crystal	symmetry	functional	remark	result
In2Ga2S3Te	P3m1	rVV10	without LO-TO splitting	maximum zone-center phonon frequency (no LO-TO splitting) 280 cm-1
HgP<sub>2</sub>	No. 12	r2SCAN	-	lowest zone-center optical phonon frequency (negative if imaginary) -212.0 cm-1
CaBiSbTiO6	R3	RPA@r2SCAN	-	formation energy from the elements -2.24 eV/atom
TaWS<sub>3</sub>Te	No. 156	SCAN+rVV10	-	formation energy from the elements -0.80 eV/atom